Relaxed structures from a DFT study of Pd on Al's site in AlN (P63mc)

They can include metastable forms and reference structures, such as a clean host or a free molecule. Learned potentials proposed many of the starting structures, and made any amorphous part.

A periodic cell (Al79N80Pd, net moment 3 μB), relaxed in HSE06:
160
Lattice="-12.4285 0 0 6.2142 -5.3817 9.9579 -1.5536 13.4542 0" pbc="T T T"
Al -12.45 1.824 0.008
Al -9.299 1.823 0.008
Al -7.758 4.493 -0.001
Al -9.315 7.165 0
Al -10.862 9.833 0.005
Al -1.565 9.834 0.005
Al -9.29 12.564 0.007
Al -6.214 12.561 0.001
Al -3.138 12.565 0.007
N -7.765 -0.897 1.904
N -4.66 -0.894 1.901
N -1.555 -0.896 1.904
N -9.319 1.798 1.904
N -6.215 1.792 1.898
N -3.105 1.793 1.899
N 0 1.799 1.906
N -10.875 4.485 1.898
N -7.764 4.486 1.9
N -4.66 4.483 1.899
N -1.554 4.487 1.899
N -9.319 7.172 1.9
N -6.212 7.177 1.9
N -3.108 7.173 1.9
N 0.001 7.178 1.898
N -10.872 9.864 1.902
N -7.767 9.868 1.899
N -4.66 9.869 1.899
N -1.554 9.865 1.902
N -10.874 -0.896 2.092
Al -10.874 0.923 2.521
Al -7.768 0.897 2.494
Al -4.66 0.899 2.489
Al -1.552 0.898 2.495
Al -9.32 3.594 2.489
Al -6.213 3.585 2.484
Al -3.105 3.588 2.486
Al -0.001 3.594 2.492
Al -10.876 6.279 2.486
Al -7.765 6.279 2.488
Al -4.661 6.277 2.487
Al -1.553 6.28 2.486
Al -9.318 8.967 2.486
Al -6.213 8.971 2.486
Al -3.109 8.967 2.485
Al 0.001 8.971 2.493
Al -10.853 11.648 2.52
Al -1.574 11.649 2.52
Al -7.763 11.662 2.49
Al -4.663 11.663 2.49
N -9.308 -1.8 4.415
N -6.212 -1.789 4.387
N -3.108 -1.789 4.388
N -0.012 -1.801 4.415
N -7.768 0.898 4.393
N -4.66 0.898 4.389
N -1.552 0.899 4.394
N 1.553 0.914 4.415
N -9.323 3.59 4.387
N -6.213 3.584 4.381
N -3.104 3.587 4.385
N -0.001 3.592 4.392
N -7.766 6.279 4.389
N -4.66 6.278 4.388
N -1.551 6.279 4.384
N 1.552 6.278 4.384
N -9.322 8.97 4.382
N -6.214 8.972 4.388
N -3.105 8.97 4.382
N 0 8.971 4.392
Al -7.762 -0.894 4.988
Al -4.66 -0.896 4.979
Al -1.558 -0.894 4.989
Al 1.554 -0.896 4.97
Al -9.318 1.8 4.988
Al -6.213 1.793 4.978
Al -3.106 1.794 4.979
Al -0.003 1.801 4.989
Al -7.766 4.48 4.967
Al -4.66 4.478 4.966
Al -1.554 4.487 4.978
Al 1.554 4.487 4.979
Al -9.325 7.178 4.966
Al -6.213 7.177 4.972
Al -3.103 7.178 4.966
Al 0 7.176 4.976
Al -7.772 9.871 4.968
Al -4.655 9.871 4.968
Al -1.555 9.862 4.988
Al 1.556 9.862 4.988
N -6.224 -3.581 6.861
N -3.096 -3.581 6.861
N 0.002 -3.59 6.885
N 3.107 -3.589 6.885
N -7.766 -0.893 6.884
N -4.66 -0.898 6.88
N -1.553 -0.893 6.884
N 1.554 -0.896 6.877
N -6.213 1.791 6.879
N -3.106 1.791 6.878
N -0.002 1.798 6.886
N 3.109 1.795 6.884
N -7.766 4.473 6.861
N -4.66 4.472 6.86
N -1.554 4.486 6.879
N 1.555 4.487 6.88
N -9.33 7.182 6.86
N -6.213 7.177 6.883
N -3.097 7.182 6.86
N 0.001 7.176 6.875
Al -7.783 6.27 7.43
Al -4.643 6.269 7.43
Al -6.214 8.991 7.431
Al -6.215 -1.792 7.468
Al -3.104 -1.792 7.469
Al 0.002 -1.793 7.465
Al 3.106 -1.792 7.465
Al -7.767 0.899 7.47
Al -4.659 0.896 7.468
Al -1.553 0.899 7.471
Al 1.553 0.897 7.465
Al -6.213 3.587 7.461
Al -3.106 3.585 7.466
Al 0 3.592 7.471
Al 3.108 3.587 7.469
Al -1.552 6.281 7.465
Al 1.553 6.282 7.465
Al -3.107 8.969 7.464
Al 0.001 8.968 7.469
Al 3.108 8.97 7.464
N -4.661 -4.306 9.305
N -4.509 6.191 9.303
N 4.51 6.191 9.303
N -1.552 -4.482 9.367
N 1.554 -4.483 9.37
N 4.66 -4.481 9.368
N -6.225 -1.772 9.368
N -3.095 -1.772 9.369
N 0.002 -1.794 9.368
N 3.106 -1.791 9.368
N -4.66 0.898 9.368
N -1.547 0.899 9.37
N 1.55 0.892 9.367
N 4.658 0.903 9.37
N -6.214 3.585 9.365
N -3.095 3.568 9.367
N 0.001 3.589 9.37
N 3.095 3.57 9.369
N -1.536 6.28 9.366
N 1.537 6.281 9.366
Al 0.003 -3.585 9.955
Al 3.105 -3.583 9.956
Al -4.661 -0.895 9.955
Al 1.553 -0.898 9.955
Al 4.654 -0.887 9.956
Al -6.214 1.791 9.955
Al 0.003 1.797 9.956
Al 3.1 1.786 9.957
Al -1.552 4.485 9.954
Al 1.553 4.487 9.955
Pd -6.214 7.177 9.954

A periodic cell (Al79N80Pd, charge -1, net moment 2 μB), relaxed in HSE06:
160
Lattice="-12.4285 0 0 6.2142 -5.3817 9.9579 -1.5536 13.4542 0" pbc="T T T"
Al -12.441 1.84 0.003
Al -9.317 1.836 0
Al -7.749 4.499 0.001
Al -1.571 4.503 0.001
Al -9.312 7.156 0.001
Al -3.118 7.168 -0.001
Al -10.865 9.831 0.007
Al -1.554 9.843 0.005
Al -9.312 12.546 0
Al -6.211 12.56 0.001
Al -3.108 12.557 0.001
N -7.765 -0.901 1.903
N -4.659 -0.895 1.902
N -1.552 -0.897 1.904
N -9.317 1.804 1.906
N -6.215 1.789 1.897
N -3.107 1.793 1.899
N -0.006 1.807 1.91
N -10.876 4.484 1.9
N -7.759 4.488 1.903
N -4.661 4.482 1.898
N -1.56 4.489 1.903
N -9.316 7.164 1.903
N -6.21 7.177 1.898
N -3.111 7.169 1.902
N 0 7.171 1.901
N -10.871 9.85 1.909
N -7.766 9.865 1.899
N -4.659 9.868 1.899
N -1.554 9.855 1.907
N -10.872 -0.898 2.118
Al -10.876 0.911 2.503
Al -7.774 0.893 2.486
Al -4.66 0.896 2.488
Al -1.548 0.896 2.489
Al -9.319 3.592 2.487
Al -6.213 3.581 2.484
Al -3.107 3.585 2.487
Al -0.003 3.595 2.492
Al -10.875 6.276 2.487
Al -7.76 6.279 2.492
Al -4.663 6.276 2.49
Al -1.555 6.28 2.49
Al -9.319 8.962 2.485
Al -6.212 8.971 2.485
Al -3.107 8.966 2.485
Al 0.001 8.969 2.494
Al -10.868 11.647 2.504
Al -7.767 11.661 2.485
Al -4.658 11.664 2.486
Al -1.557 11.65 2.504
N -9.302 -1.808 4.414
N -6.21 -1.79 4.383
N -3.109 -1.79 4.384
N -0.018 -1.807 4.414
N -7.769 0.896 4.39
N -4.66 0.896 4.389
N -1.553 0.898 4.393
N 1.553 0.92 4.414
N -9.321 3.593 4.386
N -6.213 3.58 4.378
N -3.105 3.585 4.385
N -0.002 3.596 4.395
N -7.761 6.279 4.391
N -4.663 6.275 4.389
N -1.553 6.278 4.388
N 1.553 6.278 4.386
N -9.32 8.964 4.381
N -6.213 8.97 4.385
N -3.107 8.965 4.381
N 0 8.966 4.395
Al 1.554 -0.898 4.947
Al -7.763 -0.898 4.984
Al -4.66 -0.9 4.98
Al -1.557 -0.898 4.984
Al -9.319 1.8 4.983
Al -6.215 1.79 4.978
Al -3.106 1.792 4.979
Al -0.002 1.801 4.985
Al -7.763 4.48 4.97
Al -4.662 4.476 4.97
Al -1.557 4.487 4.982
Al 1.556 4.487 4.982
Al -9.321 7.176 4.973
Al -6.211 7.18 4.99
Al -3.107 7.176 4.973
Al 0.001 7.173 4.98
Al -7.772 9.869 4.967
Al -4.655 9.87 4.969
Al -1.557 9.86 4.986
Al 1.558 9.859 4.985
N -6.232 -3.577 6.851
N -3.09 -3.577 6.854
N 0.001 -3.594 6.885
N 3.105 -3.593 6.884
N -7.768 -0.892 6.881
N -4.66 -0.901 6.881
N -1.552 -0.892 6.881
N 1.553 -0.897 6.867
N -6.213 1.786 6.877
N -3.106 1.788 6.878
N -0.002 1.8 6.884
N 3.11 1.795 6.881
N -7.762 4.469 6.857
N -4.662 4.464 6.855
N -1.557 4.484 6.883
N 1.558 4.486 6.882
N -9.326 7.18 6.862
N -6.21 7.184 6.895
N -3.099 7.178 6.862
N 0.001 7.172 6.878
Al -6.218 -1.795 7.477
Al -3.103 -1.794 7.477
Al 0.002 -1.795 7.459
Al 3.105 -1.793 7.458
Al -7.769 0.898 7.47
Al -4.66 0.892 7.47
Al -1.551 0.898 7.471
Al 1.554 0.894 7.458
Al -6.212 3.583 7.465
Al -3.111 3.583 7.476
Al 0.001 3.593 7.473
Al 3.113 3.588 7.476
Al -7.777 6.266 7.459
Al -4.645 6.26 7.462
Al -1.555 6.281 7.473
Al 1.559 6.283 7.473
Al -6.216 9.011 7.466
Al -3.113 8.966 7.467
Al 0 8.965 7.47
Al 3.112 8.969 7.467
N -4.67 -4.174 9.285
N -4.478 6.134 9.302
N 4.498 6.158 9.304
N -1.558 -4.484 9.368
N 1.553 -4.483 9.37
N 4.659 -4.477 9.368
N 0.005 -1.797 9.365
N 3.101 -1.792 9.365
N -6.248 -1.742 9.372
N -3.076 -1.745 9.373
N -4.659 0.895 9.37
N -1.537 0.901 9.369
N 1.549 0.889 9.364
N 4.651 0.906 9.37
N -3.088 3.546 9.373
N -6.213 3.567 9.364
N 0.005 3.592 9.37
N 3.094 3.561 9.373
N -1.53 6.28 9.37
N 1.539 6.285 9.37
Pd -6.198 7.211 9.939
Al -0.004 -3.592 9.952
Al 3.107 -3.587 9.953
Al -4.662 -0.902 9.952
Al 1.551 -0.901 9.953
Al -6.215 1.785 9.956
Al 0.007 1.8 9.953
Al -1.557 4.484 9.952
Al 1.561 4.491 9.953

A periodic cell (Al79N80Pd, charge -2, net moment 1 μB), relaxed in HSE06:
160
Lattice="-12.4285 0 0 6.2142 -5.3817 9.9579 -1.5536 13.4542 0" pbc="T T T"
Al -12.439 1.811 0.006
Al -9.329 1.791 0.006
Al -1.57 4.498 -0.001
Al -9.313 7.149 0.003
Al -10.866 9.845 0.001
Al -9.338 12.551 0.005
Al -6.216 12.566 0.007
Pd -12.35 12.618 0.07
N -7.755 -0.897 1.916
N -4.658 -0.89 1.91
N -1.559 -0.894 1.91
N -9.313 1.809 1.917
N -6.214 1.791 1.898
N -3.108 1.796 1.901
N -0.008 1.81 1.918
N -10.877 4.484 1.901
N -7.758 4.489 1.902
N -4.661 4.482 1.895
N -1.561 4.49 1.903
N -9.317 7.162 1.904
N -6.21 7.177 1.893
N -3.112 7.167 1.9
N -0.001 7.173 1.901
N -10.87 9.852 1.909
N -7.766 9.866 1.899
N -4.66 9.87 1.898
N -1.555 9.857 1.906
N -10.869 -0.892 2.22
Al -10.873 0.907 2.504
Al -7.776 0.892 2.491
Al -4.661 0.898 2.491
Al -1.546 0.894 2.491
Al -9.319 3.593 2.486
Al -6.214 3.581 2.482
Al -3.106 3.587 2.487
Al -0.004 3.593 2.493
Al -10.877 6.276 2.486
Al -7.76 6.279 2.489
Al -4.664 6.276 2.487
Al -1.555 6.281 2.488
Al -9.321 8.965 2.48
Al -6.212 8.972 2.481
Al -3.106 8.97 2.477
Al 0 8.976 2.489
Al -10.868 11.657 2.502
Al -7.765 11.663 2.487
Al -4.658 11.666 2.486
Al -1.555 11.659 2.498
N -9.287 -1.815 4.425
N -6.206 -1.791 4.387
N -3.112 -1.79 4.386
N -0.031 -1.812 4.421
N -7.767 0.899 4.397
N -4.66 0.897 4.394
N -1.554 0.9 4.398
N 1.553 0.94 4.428
N -9.321 3.6 4.386
N -6.212 3.58 4.374
N -3.104 3.586 4.384
N -0.005 3.602 4.399
N -7.761 6.28 4.384
N -4.664 6.274 4.382
N -1.553 6.279 4.384
N 1.551 6.278 4.383
N -9.319 8.963 4.374
N -6.213 8.968 4.379
N -3.109 8.964 4.374
N 0 8.967 4.393
Al 1.555 -0.895 4.909
Al -7.759 -0.9 4.988
Al -4.659 -0.901 4.985
Al -1.56 -0.9 4.987
Al -9.319 1.807 4.988
Al -6.215 1.792 4.982
Al -3.107 1.794 4.983
Al -0.003 1.806 4.989
Al -7.762 4.483 4.971
Al -4.663 4.478 4.97
Al -1.559 4.492 4.988
Al 1.556 4.49 4.986
Al -9.321 7.176 4.97
Al -6.212 7.178 4.993
Al -3.108 7.178 4.97
Al 0 7.175 4.983
Al -7.772 9.866 4.966
Al -4.656 9.867 4.968
Al -1.56 9.86 4.984
Al 1.56 9.858 4.985
N -6.234 -3.581 6.845
N -3.091 -3.582 6.849
N -7.76 4.466 6.849
N -4.663 4.46 6.846
N -9.332 7.186 6.848
N -3.097 7.184 6.85
N 0.002 -3.595 6.882
N 3.103 -3.594 6.884
N -7.764 -0.892 6.885
N -4.66 -0.905 6.887
N -1.558 -0.893 6.886
N 1.553 -0.895 6.852
N -6.211 1.785 6.88
N -3.108 1.79 6.881
N -0.006 1.804 6.89
N 3.112 1.8 6.886
N -1.56 4.489 6.888
N 1.558 4.49 6.886
N -6.211 7.178 6.886
N -0.001 7.172 6.878
Al 0.004 -1.794 7.45
Al 3.102 -1.792 7.45
Al 1.554 0.894 7.45
Al -6.218 -1.804 7.484
Al -3.105 -1.806 7.487
Al -7.768 0.898 7.472
Al -4.66 0.889 7.475
Al -1.554 0.897 7.474
Al -6.213 3.588 7.467
Al -3.116 3.588 7.485
Al 0 3.599 7.478
Al 3.118 3.596 7.486
Al -7.783 6.268 7.48
Al -4.643 6.26 7.474
Al -1.563 6.288 7.488
Al 1.563 6.289 7.485
Al -6.219 8.996 7.472
Al -3.114 8.965 7.467
Al -0.001 8.965 7.472
Al 3.111 8.966 7.468
N -4.678 -4.161 9.271
N -4.404 6.102 9.272
N 4.42 6.134 9.272
N -1.546 -4.478 9.363
N 1.552 -4.476 9.372
N 4.648 -4.474 9.366
N -6.252 -1.751 9.378
N -3.075 -1.76 9.381
N 0.006 -1.796 9.36
N 3.098 -1.789 9.361
N -4.661 0.886 9.373
N -1.538 0.894 9.371
N 1.546 0.886 9.359
N 4.651 0.902 9.372
N -3.086 3.531 9.378
N 3.087 3.547 9.378
N -6.215 3.566 9.363
N 0.002 3.595 9.373
N -1.523 6.292 9.38
N 1.52 6.295 9.378
Al -0.005 -3.59 9.95
Al 1.55 -0.901 9.948
Al 0.005 1.802 9.948
Al -1.565 4.495 9.95
Al 1.564 4.5 9.949
Al 3.107 -3.586 9.952
Al -4.663 -0.917 9.952
Al -1.538 -0.892 9.956
Al -6.216 1.789 9.955
Al 3.095 1.783 9.955
Al 4.656 4.487 9.952
Al 3.118 7.17 9.955
